{"compound": "tetragonal Sc2Sn", "space_group": "I4/mmm", "method": "PET-OMat-S (machine-learned potential)", "remark": "doubtful: it relaxed to a cell whose proportions differ from the given one's by over 8%", "lowest q = 0 optical phonon frequency ν_opt (minus sign if imaginary) [cm^-1]": 140.7}